How well do first-principles methods describe Nb2BN (Cmcm)?

Density. Calculations give 7.92 g/cm³ with r2SCAN, 7.86 g/cm³ with PBE, 8.06 g/cm³ with PBEsol and 7.95 g/cm³ with r2SCAN+rVV10. In the lab it is 7.85 g/cm³ (orthorhombic, powder, X-ray density, nitrogen-deficient Nb2BN(1-x), X-ray diffraction).